Calculated properties

We ran r2SCAN+rVV10 on the reaction Te-O + H2O → Te-OH + H-O of one molecule with one Te-O bond in TeO2 (amorphous) (single typical site, bond length 2.02 Å, target Te coordination: 4 O, leaving O coordination: 2 Te, bond angle at O: 119°, molecule alongside but not yet reacted) (remark: a learned potential made the glass) and found that its distance from the attacked Te to the leaving O is 2.02 Å, its distance from the attacked Te to the molecule's O is 2.35 Å, its distance from the molecule's O to the transferred H is 0.98 Å and its distance from the leaving O to the transferred H is 2.43 Å.